surface obtained by adding 4.6 S atoms per nm² to bare Cu(111), recoil ejection of S from the surface, outermost surface S, 3-fold coordinated to Cu, kicked straight out along the normal, lateral cell area 0.66 nm², 0 K by r2SCAN meta-GGA (remark: this method missed its lab check on differences between elements' cohesive energies) -> frozen-atom removal energy (to take neutral S far away with every atom frozen) 4.54 eV
RuAl in Pm-3m, adsorbed atomic O on the (110) surface, unreconstructed, with the step along [1-11], on the vicinal (5 4 -1) surface with terraces 10.9 Å wide, one O per 10.3 Å of step, with O at the step, bonded to 1 Al of the step's edge, 1 Al of the terrace and 1 Ru of the step's edge by DFT (PBEsol) -> height above the unrelaxed step edge 1.08 Å, offset from the unrelaxed step edge towards the lower terrace -0.80 Å, shortest O-Al distance 1.82 Å
amorphous 3:2:1 indium-gallium-zinc oxide, In atom (bonded to 5 O; 3.47 Å from the defect) at interstitial H (charge -1; as H on metal; nearest metals In at 1.8 Å, Ga at 2.5 Å, Zn at 2.7 Å, In at 3.0 Å and Ga at 3.1 Å) by r2SCAN meta-GGA (remark: not checked against measurements; a learned potential made the glass; usually not the lowest form at this charge; without the cell's charged background, about 0.2 eV higher per unit of positive charge; with the core hole its sign may differ) -> initial-state In 1s binding-energy shift (relative to its element's mean in the defect-free film) -0.39 eV, initial-state In 1s binding-energy shift (relative to the same atom without the defect) 0.04 eV
substitutional In at the Si site 3.8 Å below the Co/Si-terminated CoSi₂(110) surface by r2SCAN+rVV10 on rescaled rev-vdW-DF2 geometries (remark: the same calculation in rev-vdW-DF2 missed its lab check on pure metals) -> substitution energy (In taken from gaseous InH3 minus 3/2 H2, Si returned to solid Si) 0.00 eV
loss of one F atom from adsorbed RhF₆ to the Rh(111) surface, leaving RhF₅* and F*, at a fluorine precoverage of 9.9 atoms per nm², slab area 1.01 × 10⁻¹⁴ cm² per cell by harmonic transition-state theory on rev-vdW-DF2 (remark: this method missed its lab check on clean surfaces' barriers; any barrier to entering the layer is left out; may be too fast, as any rise to the separated fragments isn't counted) -> log10 of the reaction probability per collision from the gas (300 °C, if the layer doesn't block it) 0.0
SiH₃(ads) on Mo₃Si(110) with Si termination and a precoverage of 17.7 Si/nm², slab area 1.35 × 10⁻¹⁴ cm² per cell by rev-vdW-DF2 (remark: the search may have missed a lower arrangement of the layer) -> net Bader charge on the adsorbate 0.12 e, work function change on adsorption -0.11 eV, highest harmonic wavenumber of the adsorbate 2167 cm-1
SiH₄* → SiH₃* + H* step on ruthenium(0001) carrying 3.1 preadsorbed N,N'-dimethylacetamidinate (Me-amd) ligands per nm², 1.59 nm² cell, Me-amd: N,N'-dimethylacetamidinate by r2SCAN+rVV10//rev-vdW-DF2 (remark: the same calculation in rev-vdW-DF2 missed its lab check on clean surfaces' barriers) -> reverse activation barrier from the separately adsorbed products 0.74 eV
amorphous In-Zn mixed oxide with a molar In-to-Zn ratio of 5:1, In atom (bonded to 5 O at 2.05 to 2.20 Å), pristine, quenched model 5 by HSE06 on r2SCAN geometries (remark: such values missed their lab check, which had only other elements; a learned potential made the glass) -> quadrupole coupling C_Q of ¹¹⁵In 353 MHz